Calculations on the point defect H_i in glassy Hf16.67Si16.67O66.67 (at.%) with HSE06 (remark: this method missed its lab check; a learned potential made the glass; only 5 of 12 sites gave a value) yield a SD of vertical charge transition level from E_VBM across defect sites (q: 0 → +1) of 0.81 eV.
With HSE06, we obtain for the point defect Ge_Si in glassy Si42.86N57.14 (at.%) (mean over sites) (remark: this method failed its lab check in oxides; a learned potential made the glass; only 1 of 6 sites gave a value) a U_eff (q = -1) of -0.87 eV.